clean InAs(001)-β2(2×4), reaction SiH4(g) → SiH3* + H* (dissociative adsorption) at the two atoms of one dimer (bare As and bare As), the dimer is a top one, 2.96 nm² cell
functional: rev-vdW-DF2//r2SCAN+rVV10
remark: r2SCAN+rVV10 missed its lab check on barriers
Ea from the adsorbed state: 1.62 eV
ETS relative to separated reactants: 1.36 eV
reverse barrier height Eb,rev: 1.24 eV
overall energy barrier (largest rise from any state to a later one): 1.62 eV

bare monoclinic HfO2(001), C atom (bonded to 2 H, C and Ga; one of 2 alike) of intact adsorbed GaEt3, coverage 0.95 per nm²
functional: r2SCAN+rVV10
remark: the surface is metastable, as it has a lower form
d_min(C–H): 1.09 Å
longest C–H bond length: 1.10 Å
r(C-C): 1.53 Å
C–Ga bond length: 1.98 Å
Δz above the uppermost heavy atom of the adsorbate-free surface: 2.3 Å

cubic SrTiO3 (Pm-3m) with W on 12.5% of the Ti sites (2.1×10²¹ cm⁻³), periodic array of neutral dopants, at the undoped r2SCAN lattice, no spin-orbit coupling
functional: r²SCAN
remark: not checked against measurements
EF − EC (undoped host with the same number of electrons in jellium): 0.346 eV

amorphous SiO2 on amorphous InGaZnO4 (model 2), O vacancy with added N (charge +5; 2.8 Å into the amorphous InGaZnO4 from the interface; nearest its centre are N at 0.0 Å, O at 1.2 Å and O at 1.2 Å) in a stack
functional: PBEsol on HSE06 geometries
remark: atoms' shifts narrowly missed their lab check; one small model of the interface; includes a wider rearrangement of the stack; an unsure alignment; atoms move off their sites; the defect has rebonded away from its first site
Ga 2p ΔBE due to the defect (initial state, single atom, r = 3.3 Å from the defect centre): 1.15 eV
defect-induced initial-state O 1s binding-energy shift for one atom 3.4 Å from the defect center (lower-valued of 2 site types at that distance): 0.48 eV
defect-induced O 1s BE shift without final-state effects (one atom 3.4 Å from the defect center, higher signed value of the 2 site types there): 0.61 eV
O 1s ΔBE due to the defect (initial state, single atom, r = 3.7 Å from the defect centre): 1.57 eV

wurtzite GaN (P63mc, No. 186), point defect Cd_Ga, charge 0, spin 1/2, about Cs symmetry, nucleus: Cd with 4 N at 2.14 to 2.26 Å, part of the defect, 2.26 Å from the atom with the most spin
functional: DD-PBE0 on HSE06 geometries
integrated spin magnetization in the atom's Voronoi volume: 0.040 electrons

gas-phase reaction Hf(CH3O)(MeCp)2(CH3) + cyclo[OSiH2OSiH2OSiH2] → Hf(OSiH2OSiH2OSiH2CH3)(CH3O)(MeCp)2, second reactant: a molecular model of a siloxane ring of three Si; surface modeled: silica
functional: PW6B95-D3(BJ)//ωB97X-D3(BJ)
remark: not checked against measurements
enthalpy change of the reaction at 298 K: -112.1 kJ mol⁻¹

the aqueous cleavage of the Ge-Ge bond of Ge(GeH3)(OH)2-GeH3 (a cluster model of germanium) by F⁻, 6 further explicit waters, etchant at 1 mol/L, associative path
functional: LC-ωPBE-D3(BJ)/SMD//B3LYP-D4
remark: this method missed its lab check
Gibbs free energy change from the separated reactants to the product complex at 25 °C: 38.5 kJ mol⁻¹

gas-phase ligand exchange PtH(MeCp)(CH3)2 + AlH3 → PtH2(MeCp)(CH3) + AlH2(CH3)
functional: PW6B95-D3(BJ)//ωB97X-D3(BJ)
remark: not checked against measurements
enthalpy change of the reaction at 298 K: -64.3 kJ mol⁻¹

SiO2 on Si3N4, N atom (bonded to 3 Si at 1.68 to 1.84 Å; 2.4 Å from the defect's centre; 5.3 Å into the amorphous Si3N4 from the interface) at an N dangling bond (backed by two Si) with added H (charge +1; spin moment 1 μB; 6.4 Å into the amorphous Si3N4 from the interface) in a stack
functional: HSE06
remark: one small model of the interface
ground-state IAO charge of N: -0.94 e

ZrO2 in the polar orthorhombic phase (space group Pca2_1, No. 29) with uncompensated V_O on 1.56% of O sites, (111) film at +2% biaxial strain, Zr32O63 cell, uniform polarization reversal with oxygen crossing the cation planes, through Pbcm
functional: LDA
remark: not checked against measurements
energy barrier to polarisation reversal, ΔEb: 144.6 meV per formula unit
E_reversed − E_initial (dopants fixed in place): -0.1 meV per formula unit
switched charge density along c divided by two (Ps): 68.5 μC cm⁻²

Ru(0001) with one hcp-bound O atom per four top-layer Ru atoms (2×2 periodicity), surface O atom (bonded to Ru, and to Si of the adsorbate; 0.8 Å above the adsorbate-free surface's top heavy atom) beside reacted SiH2(NHtBu)2 (split into C8H20N2Si (on O and Ru) and 2 × H (on Ru)), coverage 0.57 per nm²
functional: RPBE ΔSCF on r2SCAN+rVV10 geometries
remark: its lab check passed, but had no case like this; other products may be lower
binding energy of the O 1s photoemission line (zero at the Fermi level, calibrated using one measured line): 529.30 eV

the reaction SiICH3* → SiCH3* + I* on Si/Ti-terminated C54-TiSi2(131) (axes a < b < c)
functional: optB88-vdW//rev-vdW-DF2
remark: not checked against measurements
reaction energy for separately adsorbed reactants and products: -0.88 eV

beta-Ga2O3, (V_Ga + N_O) complex, on the Ga site with 4 O neighbours at a mean 1.84 Å and the O site with 3 Ga neighbours at a mean 1.87 Å, net spin 2 μB at charge 0 and 1 μB at charge -1
functional: DD-r2SCAN
remark: one charge is never the lowest (negative U); the host also self-traps holes; from an extrapolated curve; such barriers missed their lab check, and real ones can be far lower
ΔEb for hole capture, q = -1 (classical, from potential energy curves along the configuration coordinate): 0.98 eV

substitutionally Mo-doped MgZnO2 (Pmc21, 12.5% of Zn sites, 2.6×10²¹ cm⁻³), ordered alloy, periodic array of neutral dopants, at the undoped r2SCAN lattice, site symmetry m, no spin-orbit coupling
functional: TASK on r2SCAN geometries
remark: not checked against measurements; the host is distorted throughout the cell; another form is close in energy, and other methods may prefer it; the valence band edge is ill-defined
calculated mean energy of the minority-spin in-gap impurity band above the valence band maximum: 1.87 eV
calculated bottom of the in-gap minority-spin impurity band, measured from the valence band maximum: 1.46 eV
calculated upper edge of the minority-spin impurity band in the gap, measured from the valence band maximum: 2.04 eV
minority-spin in-gap impurity band filling: 100 %
Mo site-projected character of the minority-spin impurity band (IB) within the bandgap: 3 %
total projected weight on Mo's neighbors of the in-gap impurity states in the minority spin channel: 2 %

o-Hf0.5Zr0.5O2(100)/a-SiO2 heterostructure, Zr atom (bonded to 6 O at 2.06 to 2.21 Å and 1 F at 2.07 Å; bonded to the added F; 1.6 Å into the orthorhombic Hf0.5Zr0.5O2 from the interface) at an O vacancy with added F (charge +1; 0.7 Å into the orthorhombic Hf0.5Zr0.5O2 from the interface) in a stack
functional: PBEsol ΔSCF on HSE06 geometries
remark: atoms' shifts narrowly missed their lab check; one small model of the interface; the alloy is an ordered stand-in
Zr 3d binding-energy shift relative to the defect-free orthorhombic Hf0.5Zr0.5O2 mean line: 0.43 eV
initial-state part of the Zr 3d CLS referenced to the defect-free o-Hf0.5Zr0.5O2 mean line: 0.30 eV
core-hole screening contribution to the Zr 3d BE shift, referenced to the average over interior sites of defect-free o-Hf0.5Zr0.5O2: 0.13 eV

gaseous SiMeF2, name: difluoro(methyl)silicon
functional: binary-encounter-Bethe (BEB) theory on G0W0 levels//ωB97X-D3(BJ)
remark: not checked against measurements
energy of the electron-impact ionisation cross-section maximum: 90 eV

HfN (Fm-3m), Cl trapped at a vacancy of N
functional: PBEsol on rescaled r2SCAN geometries
remark: not checked against measurements; the small cell strains the interstitial, raising its energy
common logarithm of the vacancy content per matrix atom that puts half of the Cl in Cl–vacancy complexes at 100 °C: -76.4
common logarithm of the vacancy content per matrix atom that puts half of the Cl in Cl–vacancy complexes at 400 °C: -42.1
common logarithm of the vacancy content per matrix atom that puts half of the Cl in Cl–vacancy complexes at 800 °C: -26.2

β-Si3N4(0001) with 6.0 NH2 and 6.0 NH per nm², reaction Al-N-H* + TiCl4 → Al-N-TiCl3* + HCl (next cycle's ligand exchange; following N-H* + AlMe3 → N-AlMe2* + CH4 and then N-AlMe2* + NH3 → N-AlMe(NH2)* + CH4 and then N-AlMe(NH2)* + NH3 → N-Al(NH2)2* + CH4; the grafted Al is bonded to one N and two NH2 of the surface), 1.50 nm² cell
functional: RPBE//r2SCAN+rVV10
remark: r2SCAN+rVV10 missed its lab check on barriers
activation energy Ea measured from the adsorbed state: 1.44 eV
TS energy relative to isolated reactants: 0.56 eV
reverse barrier from the adsorbed products: 0.51 eV
overall ΔE‡ including the desorption step (greatest rise from any state to any that follows it): 1.44 eV

an extra B atom in amorphous Ta40W35Si25, relaxed from the largest voids, mean over sites
functional: RPBE on r2SCAN geometries
remark: the same calculation in r2SCAN missed its lab check; a learned potential made the glass; the glass settled further at some sites; single hops understate the barrier to diffusion
minimum single-hop barrier: 0.86 eV
solution energy at the transition state of the lowest-barrier hop (bulk B reference): 0.38 eV

N-site Pb substitutional in a freestanding hexagonal BN sheet
functional: r2SCAN+rVV10 + spin-orbit coupling
remark: such values missed their lab check
charge-state transition level (2+/+) referenced to the VBM: -1.73 eV
position of the +2/+1 defect transition level relative to E_vac: -7.77 eV
charge-state transition level (+/0) referenced to the VBM: 1.16 eV
position of the +1/0 defect transition level relative to E_vac: -4.89 eV
charge-state transition level (0/−) referenced to the VBM: 3.54 eV
position of the 0/-1 defect transition level relative to E_vac: -2.50 eV

Cl at a subsurface interstitial site of the Al/Ru-terminated RuAl(110) surface, 1.3 Cl atoms/nm², most stable site 2.15 to 4.3 Å deep
functional: rev-vdW-DF2
remark: this method missed its lab check on pure metals; metastable, as a structure with a displaced host atom lies lower
energy of absorption per Cl atom from HCl gas, releasing ½ H2 gas (negative for exothermic uptake): 4.60 eV
energy difference ΔE with respect to Cl at the surface adsorption site: 6.08 eV

SiH3(NMe2) adsorbed on a free monolayer of MoSe2, coverage 0.66 per nm², intact
functional: r2SCAN+rVV10
remark: not checked against measurements
adsorption energy (negative if bound): -0.45 eV

gas-phase ligand exchange Ni(Me-amd)2 + AlH3 → NiH(Me-amd) + AlH2(Me-amd), Me-amd: N,N'-dimethylacetamidinate
functional: ωB97M-V//ωB97X-D3(BJ)
Eckart tunneling correction factor at 100 °C for the highest transition state on the triplet path: 1
Eckart tunneling correction factor at 200 °C for the highest transition state on the triplet path: 1
Eckart tunneling correction factor at 300 °C for the highest transition state on the triplet path: 1
Eckart tunneling correction factor at 400 °C for the highest transition state on the triplet path: 1

SiH3CH3* → SiH2CH3* + H* on NiSi(111) (Ni/Si-terminated) with 1.3 nm⁻² of preadsorbed N,N'-diisopropylacetamidinate, 1.54 nm² cell, iPr-amd: N,N'-diisopropylacetamidinate
functional: rev-vdW-DF2
remark: this method missed its lab check on clean surfaces' barriers; only an estimate, as no saddle converged
reverse Ea relative to isolated adsorbed products: 1.17 eV
saddle-point energy with respect to the gaseous reactant: -0.21 eV